First-principles data

SrCaAu2Zn (Imm2, No. 44), uniaxial strain ∥ [001]: +2%, transverse dimensions constant | DFT-HSE06 | calculated band gap 0.0 eV
LaPd2Ga (R-3m) | PBEsol+DMFT | calculated band gap 0.0 eV
PrCo2B2 (I4/mmm, No. 139) | DFT-HSE06 | calculated band gap 0.0 eV
BeZnGe2As4 (I-42m, No. 121) | DFT-HSE06 | calculated band gap 0.5 eV